orthorhombic (O2)Bi2F6 (space group Cmce, orthorhombic); r²SCAN+rVV10; in-plane conduction-band effective mass 5.6 m0; DOS effective mass m_d* of the conduction band 12 m0; N_c at room temperature 1e+21 cm^-3; energy distance to the next-lowest conduction band with the same spin orientation 0.27 eV; valence-band hole effective mass 1.8 m0; hole mass m_h along the layers 1.3 m0
monoclinic Pb2CdO2BrCl (space group Cm, monoclinic); r²SCAN+rVV10; in-plane conduction-band effective mass 0.37 m0; DOS effective mass m_d* of the conduction band 0.86 m0; N_c at room temperature 2e+19 cm^-3; energy separation between the two lowest conduction bands 0.56 eV; valence-band hole effective mass 1.4 m0; hole mass m_h along the layers 1.3 m0
CdSnSBr2 (space group Cmcm); r²SCAN+rVV10; in-plane conduction-band effective mass 0.48 m0; DOS effective mass m_d* of the conduction band 0.95 m0; N_c at room temperature 2.3e+19 cm^-3; energy separation between the two lowest conduction bands 0.30 eV; valence-band hole effective mass 1.9 m0; hole mass m_h along the layers 1.7 m0
SiSb2 (space group Pbam); r²SCAN+rVV10; in-plane conduction-band effective mass 0.37 m0; DOS effective mass m_d* of the conduction band 0.79 m0; N_c at room temperature 1.8e+19 cm^-3; energy separation between the two lowest conduction bands 0.00 eV; valence-band hole effective mass 0.40 m0; hole mass m_h along the layers 0.33 m0
monoclinic NaPbBiO3 (space group P2_1/m, monoclinic); r²SCAN+rVV10; in-plane conduction-band effective mass 0.68 m0; DOS effective mass m_d* of the conduction band 1.7 m0; N_c at room temperature 5.4e+19 cm^-3; energy separation between the two lowest conduction bands 0.35 eV; valence-band hole effective mass 2.8 m0; hole mass m_h along the layers 2.8 m0
triclinic CuS3I (space group P1, triclinic); r²SCAN+rVV10; in-plane conduction-band effective mass 0.69 m0; DOS effective mass m_d* of the conduction band 1.6 m0; N_c at room temperature 5e+19 cm^-3; energy separation between the two lowest conduction bands 0.72 eV; valence-band hole effective mass 1.3 m0; hole mass m_h along the layers 1.2 m0
triclinic Ba(AsF6)2 (space group P-1, triclinic); r²SCAN+rVV10; in-plane conduction-band effective mass 0.90 m0; DOS effective mass m_d* of the conduction band 0.89 m0; N_c at room temperature 2.1e+19 cm^-3; energy separation between the two lowest conduction bands 0.77 eV; valence-band hole effective mass 25 m0; hole mass m_h along the layers 20 m0
LiScCl4 (space group P2/m); r²SCAN+rVV10; in-plane conduction-band effective mass 1.3 m0; DOS effective mass m_d* of the conduction band 7.2 m0; N_c at room temperature 4.8e+20 cm^-3; energy separation between the two lowest conduction bands 0.88 eV; valence-band hole effective mass 2.1 m0; hole mass m_h along the layers 4.0 m0